We ran r²SCAN on monoclinic Ga5O4Ru in C2/m and found that its magnetic moment is 0.00 μ_B/atom.
We ran r²SCAN on hexagonal Co3Ge in P63/mmc and found that its computed E_gap is 0.00 eV.
We ran r2SCAN+rVV10 on orthorhombic Cu4Se5W in C2221 and found that its volume is 21.2 Å³ per atom.
When monoclinic Hf2O5Ti in P21/c is calculated with r2SCAN+U, the magnetic moment is 0.00 μ_B/atom.
When cubic CaCl2 in Fm-3m is calculated with r2SCAN, without spin-orbit coupling, at 300 K, the electron DOS mass is 1.75 m_e and the hole DOS mass is 3.48 m_e.
We ran spin-polarised G₀W₀@r2SCAN on trigonal FeO4RbSi in P31c (start: r²SCAN) and found that its lowest empty d level relative to the conduction band minimum (G0W0 on top of r²SCAN) is 0.00 eV.
When tetragonal CrGa2Mn3 in P4mm is calculated with PBEsol, the shear modulus of elasticity is 111 GPa and the Young's modulus E is 282 GPa.
When Cu2ZnSiSeS3 in Cm is calculated with r²SCAN, the ρ is 4.41 g cm⁻³, the decomposition energy (negative if stable) is 10 meV/atom and the cohesive energy is 3.79 eV per atom.